Computed values

Crystal & Space group & Functional & Remark & Mixing energy relative to GeSe and GeS in the R$\bar{3}$m structure [meV per atom] \\
\hline
Ge3Se2S & P-1 & DFT-HSE06 & doubtful: it includes the strain energy of another functional's geometry & 0.597 \\
ordered GeSe$_{0.5}$S$_{0.5}$ & Cm & ωB97X & doubtful: it includes the strain energy of another functional's geometry & 1.599 \\
Ge$_6$SeS$_5$ & Cm & ωB97X & doubtful: it includes the strain energy of another functional's geometry & 1.296 \\